{"formula": "L10 CuNi(110) surface", "case": "8.7 Å slab", "xc": "PBEsol", "average nearest-neighbor distance ⟨d_NN⟩ [Å]": 2.440, "film thickness t from the outermost nuclear positions [Å]": 6.981, "shortest interatomic distance [Å]": 2.413}